{"formula": "Sn2S2SeTe", "sg": "P3m1", "case": "P3m1 order with 20% unlike pairs", "xc": "DFT-LDA", "density of states N(E) averaged over approximately E_F ± 0.4 eV [states/eV per atom]": 0.279}
{"formula": "orthorhombic W3ZrSe8", "sg": "No. 25", "case": "uniaxial strain ∥ [001]: -0.5%", "xc": "GGA-PBEsol", "density of states N(E) averaged over approximately E_F ± 0.4 eV [states/eV per atom]": 0.327}
{"formula": "orthorhombic TaWN2", "sg": "No. 25", "xc": "r²SCAN", "density of states N(E) averaged over approximately E_F ± 0.4 eV [states/eV per atom]": 0.385}
{"formula": "monoclinic W2GeSiO8", "sg": "No. 12", "xc": "WC", "density of states N(E) averaged over approximately E_F ± 0.4 eV [states/eV per atom]": 0.305}
{"formula": "cubic CsMoF3", "sg": "No. 221", "xc": "SCAN", "remark": "doubtful", "density of states N(E) averaged over approximately E_F ± 0.4 eV [states/eV per atom]": 0.899}
{"formula": "tetragonal TeSe", "sg": "No. 139", "xc": "BLYP", "density of states N(E) averaged over approximately E_F ± 0.4 eV [states/eV per atom]": 0.576}
{"formula": "trigonal GePtS2Se2", "sg": "No. 156", "case": "(0001) biaxial strain, ε = +3%", "xc": "optB88-vdW", "remark": "doubtful: the average over energy may be far from the value at the Fermi level itself, and can even change the other way", "density of states N(E) averaged over approximately E_F ± 0.4 eV [states/eV per atom]": 0.207}
{"formula": "ZrRuCo5Ge6", "sg": "Cmm2", "xc": "GGA-PBEsol", "density of states N(E) averaged over approximately E_F ± 0.4 eV [states/eV per atom]": 0.752}